DFT results

According to rev-vdW-DF2, ScGe₂SbS₅ [No. 156] (remark: doubtful) has a me* of 0.77 m0.